crystal, symmetry, case, theory, remark, result
Ba2CuZnGe2, P-6m2, -, r2SCAN, doubtful, phonon resistivity ρ_ph parallel to c at T = 300 K 1395 uOhm cm; conduction-electron mean free path at 300 K 7.917 nm
YScCTe, P-6m2, at the lattice parameters of YScCSe, PBEsol, doubtful, phonon resistivity ρ_ph parallel to c at T = 300 K 92.61 uOhm cm
Zn5AuCu2, I4/mmm, -, r2SCAN, -, phonon resistivity ρ_ph parallel to c at T = 300 K 5.138 uOhm cm
Ti3MoIn2, P4/mmm, -, r2SCAN, doubtful, phonon resistivity ρ_ph parallel to c at T = 300 K 246.9 uOhm cm
Ta2AuAl, P4/mmm, -, r2SCAN, -, phonon resistivity ρ_ph parallel to c at T = 300 K 66.30 uOhm cm; electron-phonon mass enhancement parameter λ 0.343; conduction-electron mean free path at 300 K 7.574 nm
CdSc4C2S, P-6m2, -, PBEsol, doubtful, phonon resistivity ρ_ph parallel to c at T = 300 K 460.4 uOhm cm
PtIr2, P-3m1, -, PBEsol, -, phonon resistivity ρ_ph parallel to c at T = 300 K 8.288 uOhm cm; electron-phonon mass enhancement parameter λ 0.434; conduction-electron mean free path at 300 K 7.089 nm
Ca2In, I4/mmm, -, PBEsol, -, phonon resistivity ρ_ph parallel to c at T = 300 K 20.27 uOhm cm; conduction-electron mean free path at 300 K 7.313 nm
Hf3Ru2Cu, P4/mmm, -, r2SCAN, -, phonon resistivity ρ_ph parallel to c at T = 300 K 36.30 uOhm cm; conduction-electron mean free path at 300 K 8.632 nm
La2ZnO2, I4/mmm, -, PBEsol, -, phonon resistivity ρ_ph parallel to c at T = 300 K 204.3 uOhm cm; electron-phonon mass enhancement parameter λ 1.252
SrPdAs, P6_3/mmc, -, r2SCAN, "doubtful: the k-mesh, or the interpolation on it, may be too coarse", phonon resistivity ρ_ph parallel to c at T = 300 K 695.3 uOhm cm